DFT results

Compound	Symmetry	Functional	Result
tetragonal AgGa2S4	P-42m	DFT (r2SCAN)	occupied S 3p band center relative to the Fermi level -2.71 eV
La4SbTe2S	P2/m	r2SCAN+rVV10	occupied S 3p band center relative to the Fermi level -4.63 eV
trigonal Pu3BrCl7	P3m1	r2SCAN+rVV10	occupied Cl 3p band center relative to the Fermi level -4.80 eV
Tl5Te3	I4/mcm	r2SCAN+rVV10	occupied Te 5p band center relative to the Fermi level -1.81 eV